First-principles data

Zr3SiO8 (#166) / SevenNet-0 (machine-learned potential) / volume 10.8 A^3/atom
Sn2CS (P63/mmc) / PET-OMAD-S (machine-learned potential) / volume 17.7 A^3/atom
δ-WN / DFT (PBE) / aggregate compressional wave velocity V_P 6.137 km/s / transverse sound velocity v_t of the polycrystalline aggregate 3.231 km/s / elastic-constant Debye temperature T_D 493.2 K
ZrMoO5 (Pm) / DFT (PBEsol) / lowest optical-branch frequency at the BZ center (negative for an imaginary mode) -240.2 cm^-1
AgCuRu2 (Pmmm) / DFT (PBEsol) / volumetric mass density 11.19 g/cm^3 / mean NN distance 2.460 Å / lattice parameter a 2.619 Å / length of lattice vector b 4.113 Å / length of lattice vector c 5.146 Å / average distance from the Ru site to its 11 nearest neighbors 2.695 Å
CoMn2O4 (#227) / DFT (PBEsol) (remark: not the ground state) / volume 9.5 A^3/atom
ordered Ga0.125Al0.875N (#25) / SevenNet-0 (machine-learned potential) / formation enthalpy -1.33 eV/atom
Mg2CdCaO4 (#8) / SevenNet-0 (machine-learned potential) / volume 14.9 A^3/atom